{"compound": "PbGe2C", "space_group": "P3m1, no. 156", "system": "under an applied pressure of 2 GPa", "method": "rev-vdW-DF2", "cell volume per atom [Å³ per atom]": 19.1}
{"compound": "ordered GaP0.2As0.8", "space_group": "R3m, no. 160", "method": "PBE", "electron effective mass m* [m0]": 0.03}
{"compound": "Al8Cu3Ir", "space_group": "C2, no. 5", "method": "PBEsol", "remark": "doubtful: it includes the strain energy of another functional's geometry", "E_form [eV per atom]": -0.30}
{"compound": "NiZnInBi", "space_group": "P3m1", "system": "+1% biaxial strain in the (0001) plane", "method": "PBEsol", "lattice parameter along the a axis [angstrom]": 4.319, "lattice constant c [angstrom]": 4.981, "calculated density [g/cm3]": 9.242, "average distance from each atom to its closest neighbor [angstrom]": 2.565, "minimum first-shell distance around Bi [angstrom]": 2.714, "maximum first-shell Bi–neighbour separation r_max [angstrom]": 3.257}
{"compound": "Hf2SrBaO6", "space_group": "P4/mmm, no. 123", "system": "(001) biaxial strain, ε = -2%", "method": "PBE", "electron effective mass m* [m0]": 0.47}
{"compound": "MoW2TaP4", "space_group": "Pmm2, no. 25", "system": "+3% [100] uniaxial strain", "method": "PBE", "lattice parameter along the a axis [angstrom]": 3.358, "lattice parameter b [angstrom]": 6.422, "lattice constant c [angstrom]": 5.617, "calculated density [g/cm3]": 10.54, "average distance from each atom to its closest neighbor [angstrom]": 2.475, "minimum first-shell distance around W [angstrom]": 2.478}
{"compound": "Ti2PN", "space_group": "P4/mmm, no. 123", "system": "under an applied pressure of 12 GPa", "method": "PBE", "density of electronic states g(E) within roughly 0.2 eV on either side of the Fermi level [states/eV per atom]": 0.531, "mean Fermi velocity ⟨vF⟩ [10⁵ m/s]": 5.464}
{"compound": "NiTiHf2Si8", "space_group": "Pm, no. 6", "system": "+4.5% biaxial strain in (001), no Poisson relaxation", "method": "PET-OMat-S (machine-learned potential)", "E_strain [meV/atom]": 44.23, "average in-plane normal stress (+ tensile, − compressive) [GPa]": 9.252}
{"compound": "WTiN", "space_group": "P3m1, no. 156", "method": "PBEsol", "remark": "without LO-TO splitting", "maximum zone-center phonon frequency (no LO-TO splitting) [cm^-1]": 612}
{"compound": "CdScS2Cl", "space_group": "P2/m", "method": "PBE", "computed minimum direct band gap [eV]": 1.068}
{"compound": "Ti2V2Mn2FeCo", "space_group": "P4mm", "system": "-2% uniaxial strain along [001]", "method": "PBEsol", "computed band gap Eg [eV]": 0.00}
{"compound": "Al6ZnPd", "space_group": "Pmmm, no. 47", "method": "PET-MAD-S 1.6 (machine-learned potential)", "Hill shear modulus [GPa]": 43.88, "VRH-averaged elastic modulus E [GPa]": 114.0}
{"compound": "copper cobalt tin selenide", "space_group": "Fmm2, no. 42", "system": "+1.5% [001] uniaxial strain", "method": "PBEsol", "computed band gap Eg [eV]": 0.00}
{"compound": "PbSi4C5", "space_group": "P3m1, no. 156", "method": "HSE06@PBE", "computed band gap Eg [eV]": 1.34}
{"compound": "hafnium silicate", "space_group": "F-43m, no. 216", "method": "PBE", "electron effective mass m* [m0]": 0.64}
{"compound": "Zn2CdMgO4", "space_group": "Pm, no. 6", "method": "MACE-MPA-0 (machine-learned potential)", "cell volume per atom [Å³ per atom]": 17.4}